Simulation summary

At the LC-ωPBE-D3(BJ)/SMD//B3LYP-D4 with no outer waters level, the aqueous conversion of [Cu(C8H4O4)(H2O)2]⁻ (T-shaped, singlet, ligand bound by 1 carboxyl O) to [Cu(C8H4O4)(H2O)3]⁻ (tetrahedral, singlet, ligand bound by 1 carboxyl O) (balanced by liquid water; ligand, in any protonation state: phthalate) (remark: not checked against measurements) shows a standard-state Gibbs free energy change (25 °C) of 4.1 kJ/mol.